{"formula": "BaPd2Bi2", "sg": "P4/nmm", "xc": "r2SCAN+rVV10", "volume [Å³/atom]": 26}
{"formula": "Cu3Au2Zn4", "sg": "C2/m", "xc": "DFT (r2SCAN)", "volume [Å³/atom]": 14}
{"formula": "Sr2CdPuO6", "sg": "P21/c", "xc": "DFT (r2SCAN)", "volume [Å³/atom]": 15}
{"formula": "Cu4Au3Zn4", "sg": "Immm", "xc": "DFT (r2SCAN)", "volume [Å³/atom]": 14}
{"formula": "tetragonal La5Sn3", "sg": "#140", "xc": "DFT (r2SCAN)", "volume [Å³/atom]": 33}
{"formula": "orthorhombic CaLaPt2", "sg": "#38", "xc": "DFT (r2SCAN)", "volume [Å³/atom]": 24}
{"formula": "monoclinic NiAl2TeO6", "sg": "#15", "xc": "r2SCAN+U", "volume [Å³/atom]": 11}
{"formula": "tetragonal LaRhBi2", "sg": "#139", "xc": "r2SCAN+rVV10", "volume [Å³/atom]": 27}
{"formula": "BaCa3S4", "sg": "P63/mmc", "xc": "r2SCAN+rVV10", "volume [Å³/atom]": 25}
{"formula": "monoclinic cesium tetrachloromanganate(II)", "sg": "#11", "xc": "r2SCAN+U+rVV10", "volume [Å³/atom]": 33}
{"formula": "triclinic Ni4CuZn7", "sg": "#2", "xc": "DFT (r2SCAN)", "volume [Å³/atom]": 12}
{"formula": "cubic CaAu4Bi", "sg": "#216", "xc": "DFT (r2SCAN)", "volume [Å³/atom]": 21}
{"formula": "rhombohedral KNa2InCl6", "sg": "#146", "xc": "r2SCAN+rVV10", "volume [Å³/atom]": 26}
{"formula": "tetragonal Mn2FeGa", "sg": "#123", "xc": "DFT (r2SCAN)", "volume [Å³/atom]": 13}
{"formula": "monoclinic KLiBeH4", "sg": "#11", "xc": "DFT (r2SCAN)", "volume [Å³/atom]": 11}
{"formula": "cubic Sc12Fe6Al", "sg": "#204", "xc": "DFT (r2SCAN)", "volume [Å³/atom]": 20}